Simulation summary

rev-vdW-DF2 predicts that BH(a) → B(a) + H(a) on the Mo(110) surface predosed with fluorine to a coverage of 10.7 atoms/nm² (slab area 1.12 × 10⁻¹⁴ cm² per cell) (remark: the layer has a lower arrangement that the search missed; the barrier may be too high, as the path starts above the reactants' lowest state) has a B-H distance in the transition state (breaking bond) of 1.68 Å, a magnitude of the transition state's imaginary frequency (rigid slab) of 624 cm-1, a net Bader charge on the adsorbate in the transition state of -0.88 e and a zero-point correction to the forward barrier of -0.04 eV.